With HSE06 on r2SCAN geometries, we obtain for an O atom (bonded to 4 Zn; 2.89 Å from the defect) at interstitial H (charge -1; as H on metal; nearest metals Zn at 1.7 Å, In at 2.0 Å, In at 2.8 Å, In at 3.0 Å and Zn at 3.1 Å) in amorphous In-Ga-Zn oxide (In:Ga:Zn = 5:1:6) (remark: such values missed their lab check; a learned potential made the glass; usually not the lowest form at this charge; the sign means little, as η is near 1) an oxygen-17 quadrupolar coupling C_Q of -0.65 MHz.

With LAK on r2SCAN geometries, we obtain for an O atom (bonded to 2 In and 1 Ga; 3.02 Å from the defect) at an O vacancy holding one H (charge -1; as H on metal; the missing O was bonded to 2 Ga and 1 Zn; nearest metals Ga at 1.6 Å, Zn at 1.6 Å, Ga at 1.9 Å, Zn at 3.6 Å and Ga at 3.8 Å) in glassy InGaZnO4 (remark: such values missed their lab check; a learned potential made the glass; metals trap two of the electrons, and in HSE06 such forms are almost never as stable as charge +1; includes a lasting rearrangement of the glass) an oxygen-17 quadrupolar coupling C_Q of 3.92 MHz.

With r2SCAN, we obtain for an O atom (bonded to 2 In and 1 Ga; 3.08 Å from the defect) at interstitial H (charge +1; as a hydroxyl; nearest metals Zn at 2.4 Å, In at 2.5 Å, In at 2.7 Å, Ga at 3.0 Å and In at 3.0 Å) in amorphous InGaZnO_x (In/Ga/Zn molar ratio 3/1/2) (remark: such values missed their lab check; a learned potential made the glass) an oxygen-17 quadrupolar coupling C_Q of 5.12 MHz and an asymmetry η_Q of the quadrupole coupling tensor of 0.39.

Calculations on an O atom (bonded to 1 In, 1 Ga and 1 Zn; 3.73 Å from the defect) at interstitial H (charge -1; as a hydroxyl; nearest metals Zn at 2.6 Å, In at 2.6 Å, In at 2.7 Å, Ga at 3.0 Å and Ga at 3.1 Å) in amorphous InGaZnO_x (In/Ga/Zn molar ratio 1/3/2) with LAK on r2SCAN geometries (remark: such values missed their lab check; a learned potential made the glass; metals trap two of the electrons, and in HSE06 such forms are almost never as stable as charge +1) yield an oxygen-17 quadrupolar coupling C_Q of 4.82 MHz.

With LAK on r2SCAN geometries, we obtain for an O atom (bonded to 3 In and 1 Ga; 3.97 Å from the defect) at interstitial H (charge +1; as a hydroxyl; nearest metals Zn at 2.4 Å, Ga at 2.5 Å, In at 2.6 Å, In at 2.9 Å and Ga at 3.0 Å) in amorphous In-Ga-Zn oxide (In:Ga:Zn = 3:2:1) (remark: such values missed their lab check; a learned potential made the glass) an oxygen-17 quadrupolar coupling C_Q of -1.63 MHz.

Calculations on an O atom (bonded to 3 Ga at 1.86 to 1.99 Å) in amorphous InGaZnO_x (In/Ga/Zn molar ratio 1/4/1) (non-defective cell, melt-quench realization 1) with r2SCAN with semicore states (remark: such values missed their lab check; a learned potential made the glass) yield an oxygen-17 quadrupolar coupling C_Q of 6.32 MHz.

With LAK on r2SCAN geometries, we obtain for an O atom (neighbours In at 2.05 Å (which has 4 O), In at 2.07 Å (6 O), In at 2.10 Å (5 O); 2.6 Å from the defect) at an O vacancy (charge 0; the missing O was bonded to 1 In, 1 Ga and 1 Zn; nearest metals Ga at 1.5 Å, Zn at 1.6 Å, In at 2.1 Å, In at 3.2 Å and In at 3.4 Å) in amorphous InGaZnO_x (In/Ga/Zn molar ratio 4/2/3) (remark: such values missed their lab check; a learned potential made the glass) an oxygen-17 quadrupolar coupling C_Q of 4.25 MHz and an asymmetry η_Q of the quadrupole coupling tensor of 0.13.

Calculations on an O atom (bonded to 4 In; 3.95 Å from the defect) at interstitial H (charge -1; as a hydroxyl; nearest metals In at 2.6 Å, In at 2.6 Å, Zn at 2.7 Å, In at 2.7 Å and Zn at 2.7 Å) in amorphous In-Zn mixed oxide with a molar In-to-Zn ratio of 1:1 with HSE06 on r2SCAN geometries (remark: such values missed their lab check; a learned potential made the glass; the structure isn't a minimum in HSE06; it may ionize in a larger cell; metals trap two of the electrons, and in HSE06 such forms are almost never as stable as charge +1; includes a lasting rearrangement of the glass) yield an oxygen-17 quadrupolar coupling C_Q of 3.51 MHz.

With r2SCAN, we obtain for an O atom (bonded to 2 Ga and 1 Zn at 1.84 to 2.02 Å) in amorphous InGaZnO_x (In/Ga/Zn molar ratio 1/1/2) (non-defective cell, melt-quench realization 4) (remark: such values missed their lab check; a learned potential made the glass; the sign means little, as η is near 1) an oxygen-17 quadrupolar coupling C_Q of 4.52 MHz and an asymmetry η_Q of the quadrupole coupling tensor of 0.95.

With r2SCAN, we obtain for an O atom (bonded to 2 Ga and 1 Zn at 1.82 to 1.97 Å) in amorphous InGaZnO_x (In/Ga/Zn molar ratio 1/2/1) (non-defective cell, melt-quench realization 2) (remark: such values missed their lab check; a learned potential made the glass) an oxygen-17 quadrupolar coupling C_Q of 4.71 MHz and an asymmetry η_Q of the quadrupole coupling tensor of 0.32.

Calculations on an O atom (bonded to 1 Ga and 2 Zn at 1.83 to 1.92 Å) in amorphous Ga-Zn oxide (Ga:Zn = 1:5) (defect-free, quenched sample 2) with r2SCAN (remark: such values missed their lab check; a learned potential made the glass) yield an oxygen-17 quadrupolar coupling C_Q of 4.71 MHz and an asymmetry η_Q of the quadrupole coupling tensor of 0.54.

Calculations on an O atom (bonded to 1 In, 1 Ga and 2 Zn; 2.98 Å from the defect) at an O vacancy (charge 0; the missing O was bonded to 1 In, 1 Ga and 1 Zn; nearest metals In at 1.9 Å, Zn at 2.0 Å, Ga at 2.0 Å, Zn at 3.2 Å and Zn at 3.3 Å) in amorphous InGaZnO_x (In/Ga/Zn molar ratio 1/1/4) with LAK on r2SCAN geometries (remark: such values missed their lab check; a learned potential made the glass; it may ionize in a larger cell) yield an oxygen-17 quadrupolar coupling C_Q of 2.07 MHz.